Computed values

compound, system, theory, remark, result
amorphous SiO2 with 4.1 OH per nm², "MoCl5 adsorbed on a full inhibitor layer of octylphosphonic acid (bound by OctPO3H2 + OH* → PC8H18O3* + H2O; 4.1 per nm²), less one molecule per cell,, 1.45 nm² cell, gas at 10 Pa", transition-state theory on HSE06-D3(BJ)//r2SCAN+rVV10, not checked against measurements; one patch of a glass that a learned potential made; the reference layer relaxed to a lower form; the slab has a lower form; with estimated vibrations, "log10 of the equilibrium fractional coverage by the intact molecule at 400 °C, ignoring reactions -7.0"
amorphous HfO2 with 6.7 OH per nm², "reaction O-[C4H12NSi]* + Hf(NEtMe)4 → O-Hf(NEtMe)3* + [C4H12NSi]NEtMe (Hf(NEtMe)4 = tetrakis(ethylmethylamido)hafnium) at a full inhibitor layer of bis(dimethylamino)dimethylsilane (bound by SiMe2(NMe2)2 + H* → SiC4H12N* + C2H7N; 1.7 per nm²), 1.19 nm² cell, gas at 10 Pa", transition-state theory on r2SCAN+rVV10, "not checked against measurements; a higher saddle may lie on the way; from a constrained structure, not a true saddle; one patch of a glass that a learned potential made; other bonds change too; the true top may be higher; with estimated vibrations", log10 of the forward rate constant from the adsorbed state (s⁻¹) at 250 °C -7.0
"native cobalt oxide, modelled as wurtzite CoO(0001) with 5.7 bridging OH/nm²", "reaction HfCl4 → HfCl3* + Cl* at a full inhibitor layer of (dimethylamino)trimethylsilane (bound by SiMe3(NMe2) + H* → SiC3H9* + C2H7N; 2.8 per nm²), less one molecule per cell,, at a gas pressure of 10 Pa, in a 1.40 nm² simulation cell", transition-state theory on r2SCAN+rVV10, not checked against measurements; with estimated vibrations, "Arrhenius activation energy of the surface reaction starting from the adsorbed state at 250 °C 0.23 eV; log10 of the first-order pre-exponential factor for reaction of the adsorbed species in s⁻¹ at 250 °C 13.1; log10 of the forward rate constant from the adsorbed state (s⁻¹) at 250 °C 10.9; log10 k_r (reverse reaction, k_r in s⁻¹) at 250 °C 9.7; log10 of the forward rate per site in s⁻¹ at 250 °C, ignoring the reverse reaction 4.1"
clean (100) surface of TiN, "reaction [C4H9S]* + Ru(EtCp)(NC4H4) → EtCp* + [C4H9S]Ru(NC4H4) (Ru(EtCp)(NC4H4) = (ethylcyclopentadienyl)(pyrrolyl)ruthenium) at a full inhibitor layer of butanethiol (bound by BuSH → C4H9S* + ½ H2; 5.6 per nm²), lateral cell area: 1.78 nm²", rev-vdW-DF2//r2SCAN+rVV10, "not checked against measurements; from a constrained structure, not a true saddle; its electronic state is in doubt; the reference layer relaxed to a lower form", energy barrier with respect to the adsorbed state 8.79 eV
bare (110) face of molybdenum, "reaction MoO2Cl2 → MoO2Cl* + Cl* at a full inhibitor layer of (dimethylamino)dimethyl(3,3,3-trifluoropropyl)silane (bound by SiMe2(C2H4CF3)(NMe2) → SiC7H15NF3* + ½ H2; 2.0 per nm²), less one molecule per cell,, lateral cell area: 1.54 nm²", r2SCAN+rVV10, not checked against measurements, ΔE_rxn (separated reactants → adsorbed products) -5.45 eV
H/Ge(100)-(2×1) at one H per dimer atom, "reaction Mo(CO)6 → Mo(CO)5* + CO, lateral cell area: 1.28 nm²", HSE06-D3(BJ)//r2SCAN+rVV10, r2SCAN+rVV10 missed its lab check on barriers, energy barrier with respect to the adsorbed state 1.32 eV; apparent barrier (transition state vs. separated reactants) 0.73 eV
amorphous MoO3 with 4.1 OH per nm² (a model of molybdenum's native oxide), "reaction Ru(PhEt)(Et-chd) → Ru(PhEt)* + Et-chd (Ru(PhEt)(Et-chd) = (1-ethyl-1,4-cyclohexadiene)(ethylbenzene)ruthenium), 1.46 nm² cell, gas at 10 Pa", transition-state theory on HSE06-D3(BJ)//r2SCAN+rVV10, "r2SCAN+rVV10 missed its lab check on sticking probabilities; a lower path may exist; an upper limit; from a constrained structure, not a true saddle; its electronic state is in doubt; one patch of a glass that a learned potential made; with estimated vibrations", Arrhenius activation energy of the surface reaction starting from the adsorbed state at 250 °C 1.03 eV; log10 of the forward rate constant from the adsorbed state (s⁻¹) at 250 °C 3.2; log10 of the reactive sticking probability at 250 °C 0.0
bare (110) face of tungsten, "reaction [C6H5N]H* + Y(MeCp)3 → [C6H5N]Y(MeCp)2* + MeCpH (Y(MeCp)3 = tris(methylcyclopentadienyl)yttrium) at a full inhibitor layer of aniline (bound by aniline → C6H6N* + ½ H2; 2.7 per nm²), lateral cell area: 1.48 nm²", r2SCAN+rVV10, -, "reacting H···C separation at the transition state 1.25 Å; reacting Y···N separation at the transition state 3.45 Å; reacting N···H separation at the transition state 1.66 Å; r_TS(Y–C), shortest of 5 reacting contacts 2.75 Å; longest of 5 reacting Y–C distances in the TS geometry 2.98 Å"
"bare TaN(100) (cubic, distorted)", "tricarbonyl(2,3-dimethylbutadiene)ruthenium adsorbed, lateral cell area: 1.54 nm²", optB88-vdW//r2SCAN+rVV10, not checked against measurements; a structure isn't fully relaxed; includes a rearrangement of the surface; its electronic state is in doubt; the adsorbed molecule has a nearly broken bond; the ideal slab's distortion is peculiar to this cell, "molecular adsorption energy, E(surface + molecule) − E(surface) − E(molecule) -3.02 eV"
"clean NiSi(010) facet (space group No. 62 in the Pnma setting, shortest lattice vector b)", "reaction MoO2Cl2 → MoO2Cl2* (between the inhibitors) at a full inhibitor layer of butanethiol (bound by BuSH → C4H9S* + H*; 4.4 per nm²), less one molecule per cell,, at a gas pressure of 10 Pa, in a 1.13 nm² simulation cell", transition-state theory on rev-vdW-DF2//r2SCAN+rVV10, "not checked against measurements; from a constrained structure, not a true saddle; other bonds change too; the reference layer relaxed to a lower form; the slab has a lower form; the top may be a constrained point on the way into the layer; with estimated vibrations", "log10(net TOF / s⁻¹) at 250 °C, without competing reactions -0.3; log10(net TOF / s⁻¹) at 400 °C, without competing reactions -0.9; log10(net TOF / s⁻¹) at 550 °C, without competing reactions -3.2"
bare Ir(111), "reaction HfCp(NMe2)3 → Hf(NMe2)3* + C5H5* (HfCp(NMe2)3 = (cyclopentadienyl)tris(dimethylamido)hafnium), 1.02 nm² cell", rev-vdW-DF2//r2SCAN+rVV10, not checked against measurements, ΔE_rxn (separated reactants → adsorbed products) -2.97 eV
bare (111) face of copper, "dichlorodimethylsilane adsorbed, lateral cell area: 0.88 nm²", r2SCAN+rVV10, -, "molecular adsorption energy, E(surface + molecule) − E(surface) − E(molecule) -0.55 eV"
bare Ru(0001), "reaction TiBr4 → TiBr4* (between the inhibitors) at a full inhibitor layer of butanethiol (bound by BuSH → C4H9S* + ½ H2; 5.7 per nm²), less one molecule per cell,, 1.57 nm² cell, gas at 10 Pa", transition-state theory on rev-vdW-DF2//r2SCAN+rVV10, "not checked against measurements; from a constrained structure, not a true saddle; the adsorbed precursor is ionized, so this holds only at about one per cell; the inhibitors move aside, over an unknown barrier; the top may be a constrained point on the way into the layer; with estimated vibrations", log10 of the forward rate constant from the adsorbed state (s⁻¹) at 400 °C 1.9
"Cu2O(100) with 5.6 bridging OH per nm² (a model of copper's native oxide), carrying the product of O-H* + Mo(MeCp)(CO)2(NO) → O-Mo(CO)2(NO)* + MeCpH", "reaction Mo(CO)2(NO)* + H2 → MoH(CO)2(NO)* + H* (with that H on an atom that held the fragment), lateral cell area: 1.43 nm²", r2SCAN+rVV10, -, H–O bond length of the newly formed bond in the product 0.97 Å; Mo–H bond length of the newly formed bond in the product 1.93 Å
"disordered RuO2 layer on Ru(0001), with 3.8 OH per nm² (a model of ruthenium's native oxide)", "inhibitor layer of 3-hexyne (bound by hexyne → C6H10*), 1.57 nm² cell", rev-vdW-DF2//r2SCAN+rVV10, r2SCAN+rVV10 missed its lab check on layers' densities and losses; its electronic state is in doubt; one more molecule would fit; one patch of a glass that a learned potential made, reaction energy per newly adsorbed molecule as the surface density rises from 0 to 0.6 molecules/nm² -3.10 eV
amorphous Al2O3 with 7.2 OH per nm², "reaction O-[C8H11O2Si]* + MoO2Cl2 → O-MoOCl2(O[C8H11O2Si])* at a full inhibitor layer of trimethoxy(phenyl)silane (bound by SiPh(OMe)3 + H* → SiC8H11O2* + CH4O; 1.8 per nm²), 1.11 nm² cell, gas at 10 Pa", transition-state theory on ωB97M-V//r2SCAN+rVV10, "not checked against measurements; a higher saddle may lie on the way; an unconfirmed saddle; one patch of a glass that a learned potential made; the product can fall back, so it assumes a further step that takes 1 s; the slab has a lower form; with estimated vibrations", "log10(net TOF / s⁻¹) at 250 °C, without competing reactions -4.8; log10(net TOF / s⁻¹) at 400 °C, without competing reactions -7.0; log10(net TOF / s⁻¹) at 550 °C, without competing reactions -8.3"
"OH/H-terminated Si₀.₅Ge₀.₅(100) (Si-OH and Ge-H on every dimer, alternating from side to side along the row)", "Mo(CO)6 adsorbed, lateral cell area: 1.22 nm²", transition-state theory on r2SCAN+rVV10, not checked against measurements; one random arrangement of the alloy, "Arrhenius E_a for molecular desorption at 250 °C 0.51 eV; log10 of the pre-exponential factor for molecular desorption in s⁻¹ at 250 °C 17.0; lg(k_des/s⁻¹), molecular desorption, T = 150 °C 10.9; lg(k_des/s⁻¹), molecular desorption, T = 250 °C 12.1; lg(k_des/s⁻¹), molecular desorption, T = 350 °C 12.8"
"β-Si3N4(0001) with 6.0 OH and 6.0 NH per nm², carrying the product of O-H* + RuCpEt(CO)2 → O-Ru(C5H5)(CO)2* + C2H6", "reaction Ru(C5H5)(CO)2* + H2 → RuH(C5H5)(CO)2* + H* (with that H on an atom that held the fragment), at a gas pressure of 10 Pa, in a 1.50 nm² simulation cell", transition-state theory on rev-vdW-DF2//r2SCAN+rVV10, "not checked against measurements; a by-product's leaving isn't counted; a product has no bond to the surface, and might desorb; other bonds change too; the slab has a lower form", "log10(net TOF / s⁻¹) at 150 °C, without competing reactions -13.2; log10(net TOF / s⁻¹) at 250 °C, without competing reactions -10.0; log10(net TOF / s⁻¹) at 350 °C, without competing reactions -7.9; log10(net TOF / s⁻¹) at 450 °C, without competing reactions -7.4"
hydroxylated monoclinic ZrO₂ (1̄11) surface with a bridging OH density of 4.5 nm⁻², "reaction O-H* + Zr(NMe2)4 → O-Zr(NMe2)3* + HNMe2 (Zr(NMe2)4 = tetrakis(dimethylamido)zirconium) at a full inhibitor layer of butanethiol (bound by BuSH + OH* → C4H9S* + H2O; 3.0 per nm²), less one molecule per cell,, at a gas pressure of 10 Pa, in a 1.33 nm² simulation cell", transition-state theory on r2SCAN+rVV10, not checked against measurements; an unconfirmed saddle; other bonds change too; with estimated vibrations, "Arrhenius activation energy of the surface reaction starting from the adsorbed state at 250 °C 0.38 eV; log10 of the first-order pre-exponential factor for reaction of the adsorbed species in s⁻¹ at 250 °C 13.1; log10 of the forward rate constant from the adsorbed state (s⁻¹) at 250 °C 9.4; log10 k_r (reverse reaction, k_r in s⁻¹) at 250 °C 10.7; log10 of the reactive sticking probability at 250 °C -1.8"